Computed values

amorphous In-Ga-O with In:Ga = 1:5, O atom (bonded to 3 Ga; 3.06 Å from the defect) at an O vacancy (charge +2; the missing O was bonded to 1 In and 2 Ga; nearest metals Ga at 1.9 Å, In at 2.2 Å, Ga at 2.3 Å, Ga at 3.2 Å and Ga at 3.3 Å) by LAK on r2SCAN geometries (remark: such values missed their lab check; a learned potential made the glass) -> quadrupole coupling C_Q of ¹⁷O 5.06 MHz
hydroxylated anatase TiO2 (001) facet with 4.7 singly coordinated OH groups per nm², N atom (bonded to 2 C and Hf, and to Ti of the surface) of intact adsorbed HfCp(NMe2)3, surface concentration Γ = 0.78 nm⁻² by PBEsol ΔSCF on r2SCAN+rVV10 geometries (remark: not checked against measurements; the real surface's full reconstruction is left out; at best metastable, as a reacted form is lower) -> core-level N 1s binding-energy shift (relative to N bonded to 2 C and Hf in gaseous HfCp(NMe2)3, a mean over 3 such atoms) 0.82 eV
H2O2(a) → OOH(a) + H(a) on the Mo(110) surface with a preadsorbed oxygen density of 10.7 atoms/nm², periodic surface cell of 1.12 square nanometres by harmonic transition-state theory on optB88-vdW//rev-vdW-DF2 (remark: the same calculation in rev-vdW-DF2 missed its lab check on clean surfaces' barriers; the layer has a lower arrangement that the search missed; any barrier to entering the layer is left out; only an estimate, as no saddle converged) -> log10 of the reaction probability per collision from the gas (300 °C, if the layer doesn't block it) -3.0
amorphous In-Zn-O with In:Zn = 1:2, O atom (bonded to 2 In and 2 Zn; 3.37 Å from the defect) at interstitial H (charge +1; as a hydroxyl; nearest metals Zn at 2.3 Å, In at 2.7 Å, Zn at 2.8 Å, In at 2.9 Å and Zn at 3.0 Å) by LAK on r2SCAN geometries (remark: such values missed their lab check; a learned potential made the glass; includes a lasting rearrangement of the glass) -> quadrupole coupling C_Q of ¹⁷O 1.51 MHz
reaction SiH3Cl* → SiH3* + Cl* on Ni-terminated δ-Ni2Si(100) (axes b < a < c) precovered with 2.9 PF3 per nm², periodic surface cell of 1.05 square nanometres by harmonic transition-state theory on RPBE//rev-vdW-DF2 (remark: the barrier may be too high, as the path starts above the reactants' lowest state; the layer rearranges into a higher form than its reference, and a lower one may exist) -> log10 of the reaction probability per collision from the gas (300 °C, if the layer doesn't block it) -5.1
low-cristobalite SiO2(101) with 4.9 Si–CH3 per square nanometre, etch step (*O)3Si(CH3) + HF(g) + NH3(g) → (*O)2SiF(CH3) + *OH + NH3(g) (HF breaking the Si-O back bond, with NH3 as the proton's relay), lateral cell size: 1.63 nm² by r2SCAN+rVV10 -> highest occupied level of the slab (before the step, relative to vacuum) -7.32 eV, lowest unoccupied level of the slab (before the step, relative to vacuum) -0.65 eV, highest occupied level of the slab (after the step, with any gaseous product gone, relative to vacuum) -7.43 eV, lowest unoccupied level of the slab (after the step, with any gaseous product gone, relative to vacuum) -0.74 eV
4H-silicon carbide in No. 186, molybdenum-for-silicon substitution, 4H, charge 0, S = 1, quasi-cubic Si site, approx. C_3v symmetry by HSE -> net spin on all the C atoms 0.19 electrons, net spin on all the Mo atoms 1.57 electrons, net spin on all the Si atoms 0.24 electrons
HCOO-covered Ir(100), periodic surface cell of 1.19 square nanometres by RPBE//rev-vdW-DF2 -> mean formation energy per adsorbate (8.4 per nm², against H2O(g), CH4(g) and H2(g)) 2.46 eV, mean formation energy per adsorbate (10.1 per nm², against H2O(g), CH4(g) and H2(g)) 3.09 eV
pristine (001) facet of monoclinic-phase HfO2, ordered monolayer of the thiol C6HF5S (R-SH → RS* + H*, R = pentafluorophenyl, H* on a surface anion), molecular coverage 1.9 nm⁻², 1 per periodic cell by rev-vdW-DF2 (remark: this kind of calculation missed its lab check; such changes were mostly too negative; the surface may rebuild to a lower form; the reference surface relaxed to a lower form) -> change in work function on coating (the step in the vacuum level, with no band bending) 0.43 eV
(110) surface of diamond covered with hydrogen except at the reaction site, reaction H(g) + SiH2Cl* → SiH2* + HCl(g) (abstraction by a radical) at a surface C atom, next to an H-covered C atom, in-plane cell area 1.07 nm² by RPBE//r2SCAN+rVV10 (remark: not checked against measurements) -> adsorption energy before reaction (negative if bound) 0.08 eV, reaction energy (from the separated reactants to the separated products) -0.38 eV, reaction energy (from the separated reactants to the adsorbed products, before desorption) -0.33 eV, desorption energy of the gaseous product -0.06 eV
surface reaction SiH3Cl(a) → SiH3(a) + Cl(a) on the Si termination of Mo3Si(110) in the presence of 8.9 preadsorbed Si atoms per nm², periodic surface cell of 1.35 square nanometres by rev-vdW-DF2 (remark: not checked against measurements) -> reaction energy (each species adsorbed separately) -0.83 eV
antipolar orthorhombic (Pbca) Hf0.5Zr0.5O2 with Y on 12.5% of the cation sites and F on 6.25% of the anion sites, stress-free, one quasi-random Hf14Zr14Y4O60F4 cell by HSE06 on r2SCAN+rVV10 geometries (remark: not checked against measurements) -> highest filled level relative to the polar Pca21 phase's (aligned at the anions) -0.11 eV, lowest empty level relative to the polar Pca21 phase's (aligned at the anions) -0.16 eV
RhH(CO)4* → RhH(CO)3* + CO* on NH-precovered Rh(111) (6.0 NH/nm²), periodic surface cell of 1.01 square nanometres by harmonic transition-state theory on RPBE//rev-vdW-DF2 (remark: no saddle, as the path falls straight to the products; may be too fast, as any rise to the separated fragments isn't counted) -> log10 of the reaction probability per collision from the gas (300 °C, if the layer doesn't block it) 0.0
WCl6 adsorbed on Si-terminated tetragonal WSi2(112) precovered with 7.2 H per nm², 1.24 nm² cell by RPBE//rev-vdW-DF2 (remark: the same calculation in rev-vdW-DF2 missed its lab check on clean surfaces; the layer rearranges into a higher form than its reference, and a lower one may exist; a ligand has nearly left the adsorbed molecule) -> adsorption energy (negative if bound) -0.67 eV
bare β-Ga2O3(010), surface Ga atom (bonded to 5 O; 1.7 Å below the adsorbate-free surface's top heavy atom) beside reacted AlMe3 (split into C2H6Al (on Ga and O) and CH3 (on Ga)), coverage 0.73 per nm² by HSE06 ΔSCF on r2SCAN+rVV10 geometries (remark: its lab check passed, but had no case like this; the surface is metastable, as it has a lower form; its calibration, in a metal, may not carry over; other products may be lower) -> core-level Ga 2p3/2 binding energy (from the vacuum level of the adsorbate-free surface, calibrated to one measured line) 1123.69 eV
ZnEt2 adsorbed on Ge(100)-(2×1), with one SH and one H on each dimer, and every SH on the same side of the row, adsorbed without dissociation, 0.78/nm² by r2SCAN+rVV10 (remark: at best metastable, as a reacted form is lower in r2SCAN+rVV10) -> net Bader charge on the adsorbate -0.03 e, vacuum level shift on adsorption 0.04 eV
Ge4SeS3 in P-1, Ti on Ge's site, an ordered alloy, on the 2i site with 3 S neighbours at a mean 2.44 Å by r2SCAN+rVV10 -> distance from the Ti atom to its nearest neighbour, S (charge +2) 2.27 Å, displacement of the Ti atom from the lattice site (charge +2) 0.74 Å, distance from the Ti atom to its nearest neighbour, S (charge +1) 2.39 Å, displacement of the Ti atom from the lattice site (charge +1) 0.61 Å, distance from the Ti atom to its nearest neighbour, S (charge 0) 2.45 Å, displacement of the Ti atom from the lattice site (charge 0) 0.67 Å
gaseous Mn(NH2)(CO)3, name: amidotricarbonylmanganese by binary-encounter-Bethe (BEB) theory on G0W0 levels//ωB97X-D3(BJ) (remark: not checked against measurements) -> total electron-impact ionization cross section at 70 eV 15.6 Å², total electron-impact ionization cross section at 100 eV 16.0 Å², total electron-impact ionization cross section at 200 eV 13.8 Å², total electron-impact ionization cross section at 500 eV 8.74 Å², total electron-impact ionization cross section at 1000 eV 5.47 Å²
cleavage of the SiF2-Si back bond (the Si-Si bond) by water with NH3 as helper on an edge of a ten-atom Si cluster capped with H, representing a Si(100) face, in aqueous solution, 3 additional explicit H₂O, etchant at 1 mol L⁻¹, associative reaction path by r2SCAN-D4/SMD//B3LYP-D4 (remark: this method missed its lab check) -> Gibbs energy barrier at 25 °C (largest rise from the reactants or any minimum reached first) 32.0 kJ/mol, log10 of the Eyring rate per bond in s⁻¹ (25 °C, 1 mol/L of etchant) 7.2
amorphous HfO2 between Ti3AlC(001) electrodes, Hf atom (bonded to 1 N at 2.04 Å and 5 O at 2.06 to 2.39 Å; bonded to the added N; 2.8 Å into the amorphous HfO2 from the electrode's outer plane) at N on O's site (1.6 Å into the amorphous HfO2 from the electrode's outer plane) in a stack by PBEsol ΔSCF on r2SCAN geometries (remark: atoms' shifts narrowly missed their lab check; one small model of the interface; the stack's own moments are left out; the oxide's binding energies are probably too high) -> difference of the Hf 4f binding energy from that of gaseous HfF4 (the solid's counted from the Fermi level, and the gas's from the vacuum level) -8.69 eV
(10-10) surface of GaN, capped with one NH2 per top-layer Ga and one H per top-layer N, after uptake of 8.1 HF per nm², in-plane supercell area: 0.99 nm2 by r2SCAN+rVV10 -> number of broken back bonds in the cell 0
clean wz-ZnO(10-10) surface, ordered monolayer of the phosphonic acid C11H25O4P (R-PO(OH)2 → RPO3H* + H*, R = 11-hydroxyundecyl, H* on a surface anion) by rev-vdW-DF2 (remark: not checked against measurements; a small difference, which magnifies errors; at one density or more, a proton has passed between the heads, so the equation gives their average form) -> reaction energy per added molecule (on going from 2.98 to 3.98 per nm², negative if favourable) -3.1 eV
amorphous In-Zn-O with In:Zn = 1:3, Zn atom (bonded to 4 O; 3.86 Å from the defect) at an O vacancy (charge 0; the missing O was bonded to 2 In and 1 Zn; nearest metals Zn at 1.2 Å, In at 1.9 Å, In at 2.1 Å, Zn at 3.2 Å and Zn at 3.4 Å) by r²SCAN (remark: not checked against measurements; a learned potential made the glass; with the core hole its sign may differ) -> initial-state Zn 1s binding-energy shift (relative to its element's mean in the defect-free film) 0.39 eV, initial-state Zn 1s binding-energy shift (relative to the same atom without the defect) -0.03 eV
CoAl growth by thermal ALD on mixed Al/Co-terminated CoAl(110) with the pulse sequence Co(iPrDAD)2–AlCl3–H2, doses: 10 Pa for 2 s then 100 Pa for 10 s then 100 Pa for 10 s, with 5 s purges, iPr-dad: 1,4-diisopropyl-1,4-diazabutadiene by a mean-field microkinetic model on rev-vdW-DF2 (worse than guessing on published processes) (remark: this model missed its lab check; the model has no sink for the precursor's carbon, so any that stays limits growth; self-limited growth, off the film's composition) -> net Co growth per cycle (400 °C) 0.55 atoms/nm²